Simulation summary

| crystal | space group | system | functional | remark | result |
|---|---|---|---|---|---|
| ZnCoIrO6 | P-31c | - | r2SCAN+U | - | absolute value of the nuclear quadrupole coupling constant of cobalt 4.44 MHz; highest-frequency Co NQR line 0.938 MHz; electric field gradient (EFG) Vzz at iridium nuclei 10.4 ×10²¹ V/m²; iridium electric field gradient (EFG) asymmetry parameter 0.11; absolute value of the nuclear quadrupole coupling constant of iridium 205 MHz; highest-frequency Ir NQR line 103 MHz |
| Cs2Li2CoO4 (cesium lithium cobalt oxide) | P-1, No. 2 | - | r2SCAN + spin-orbit coupling | - | magnetic anisotropy constant K 0.095 MJ/m³; magnetocrystalline energy 0.088 meV per magnetic atom |
| Sr2Si2O5(OH)2·H2O | Fdd2, No. 43 | at 300 K | DFT (r2SCAN) | - | four-phonon percentage of the total scattering rate of heat-carrying phonons 22 |
| K3MgIr2O9 | P63/mmc | - | DFT (r2SCAN) | - | DOS at the Fermi level (SOC included) 0.18 per eV per atom |
| La4AuGe (lanthanum gold germanide) | Pnma, No. 62 | - | DFT (r2SCAN) | - | electric field gradient (EFG) Vzz at gold nuclei 15.0 ×10²¹ V/m²; gold electric field gradient (EFG) asymmetry parameter 0.12; absolute value of the nuclear quadrupole coupling constant of gold 198 MHz; highest-frequency Au NQR line 99.2 MHz |
| In2MoO6 (indium molybdenum oxide) | P4_2/mnm, No. 136 | Mg_In, in the growth that favours it most | r2SCAN with HSE06 band edges | further charges may be stable | defect formation energy E^f for a mid-gap Fermi level 1.26 eV |
| Fe3Co2Ga3 | R3m | - | r2SCAN + spin-orbit coupling | - | magnetic anisotropy constant K 0.033 MJ/m³; magnetocrystalline energy 0.0040 meV per magnetic atom |
| FePt8Ga2 | C2/m | - | r2SCAN + spin-orbit coupling | - | orbital moment μL of Fe for b-axis magnetisation 0.055 μB; orbital moment per Fe atom for M ∥ [0.46 0 1] 0.060 μB |
| YCuSnSe3 (yttrium copper tin selenide) | P2_1/m, No. 11 | - | DFT (r2SCAN) | - | root mean square atomic displacement (Y, ∥ c, 298 K) 0.110 Å |
| Pb2NbO8Se2Cl | P2_1, No. 4 | Nb_Pb, site 2a at 0.31 0.45 0.52, in the growth that favours it most | r2SCAN with HSE06 band edges | further charges may be stable | defect formation energy E^f for a mid-gap Fermi level 2.61 eV |
| Ca2IrAl intermetallic | R3m, No. 160 | - | r2SCAN+rVV10 | - | electric field gradient (EFG) Vzz at iridium nuclei 5.28 ×10²¹ V/m²; iridium electric field gradient (EFG) asymmetry parameter 0.00; absolute value of the nuclear quadrupole coupling constant of iridium 104 MHz; highest-frequency Ir NQR line 52.1 MHz |
| Ge2Sb2Te5(0001) [P-3m1]/GeSb2Te4(0001) [R-3m] | - | - | r2SCAN+rVV10 with HSE06 band edges | this method missed its lab check | VBM of the film relative to the substrate -0.09 eV; CBM of the film relative to the substrate 0.09 eV |
| HgCuSeCl | Pbam, No. 55 | - | DFT (r2SCAN) | - | electric field gradient (EFG) Vzz at mercury nuclei -53.4 ×10²¹ V/m²; mercury electric field gradient (EFG) asymmetry parameter 0.07 |
| La2MnNi3P4 (lanthanum manganese nickel phosphide) | P-4m2, No. 115 | - | r2SCAN + spin-orbit coupling | - | orbital magnetic moment of manganese with spins along c 0.006 μB; Mn orbital moment for magnetization along the a axis 0.017 μB |
| rhombohedral LaAlO3 | R-3c | Ca on La's site next to Sr on La's site | hybrid DFT (HSE06) | the host may rearrange around Ca_La–Sr_La(0) | defect magnetic moment μ in the q = 0 state 0 μB |
| CaFe2Al9 | P6/mmm | - | r2SCAN + spin-orbit coupling | - | magnetic anisotropy constant K 0.060 MJ/m³; magnetocrystalline energy 0.039 meV per magnetic atom |